Computed values

## hexagonal Ge₃N₄ in P6₃/m, β-Si₃N₄ prototype, stretched along [101̄0] with all other strains free to relax
DFT (r2SCAN) results
remark: not checked against measurements; the crystal gives way abruptly
ε_eng at peak tensile stress: 22.5 %

## cubic KO₃Ta in Pm3̄m, cubic perovskite, uniaxial tensile stress along [110], all other stress components zero
DFT-PBEsol results
remark: not checked against measurements; in r2SCAN an instability sets in before the peak
ε_eng at peak tensile stress: 37.5 %

## orthorhombic HfSi₂ in Cmcm, C49 phase (c < a < b setting), uniaxial tension along [010], lateral stresses relaxed
DFT-PBEsol results
remark: not checked against measurements
ε_eng at peak tensile stress: 21.4 %

## cubic Cu in Fm3̄m, tensile loading in the [211] direction, uniaxial stress state
DFT-PBEsol results
remark: not checked against measurements; in r2SCAN an instability sets in before the peak
ε_eng at peak tensile stress: 20 %

## cubic W in Pm3̄n, A15 crystal, stretched in the [111] direction, cell otherwise free to relax
RPBE results
remark: not checked against measurements; the functionals may not fail in the same way
ε_eng at peak tensile stress: 35 %

## cubic CoFe in Pm3̄m, tensile loading in the [110] direction, uniaxial stress state
DFT (r2SCAN) results
remark: not checked against measurements; in PBEsol an instability sets in before the peak
ε_eng at peak tensile stress: 22.5 %

## cubic FLi in Fm3̄m, tensile loading in the [110] direction, uniaxial stress state
DFT (r2SCAN) results
remark: not checked against measurements; in r2SCAN an instability sets in before the peak
ε_eng at peak tensile stress: 25 %

## cubic Co in Fm3̄m, tensile loading in the [111] direction, uniaxial stress state
DFT (r2SCAN) results
remark: not checked against measurements; the functionals may not fail in the same way; in PBEsol an instability sets in before the peak
ε_eng at peak tensile stress: 15 %

## cubic BP in F4̄3m, tensile loading in the [100] direction, uniaxial stress state
DFT-PBEsol results
remark: not checked against measurements; in r2SCAN an instability sets in before the peak
ε_eng at peak tensile stress: 35 %

## tetragonal Si₃W₅ in I4/mcm, W₅Si₃-type phase, stretched in the [100] direction under uniaxial stress conditions
DFT (r2SCAN) results
remark: not checked against measurements
ε_eng at peak tensile stress: 17.5 %